First-principles data

an α-In2Se3-type monolayer of Al2Te3, uniform polarization reversal at fixed lattice, starting with the fourfold metal below and sixfold above, s is the path length over all atoms by r2SCAN+rVV10 (remark: not checked against measurements) -> energy relative to the start at s = 0.28 Å 5.9 meV per 5-atom cell, energy relative to the start at s = 0.56 Å 20.9 meV per 5-atom cell, energy relative to the start at s = 0.84 Å 41.9 meV per 5-atom cell, energy relative to the start at s = 1.14 Å 64.8 meV per 5-atom cell, energy relative to the start at s = 1.44 Å 88.7 meV per 5-atom cell, energy relative to the start at s = 1.75 Å 109.5 meV per 5-atom cell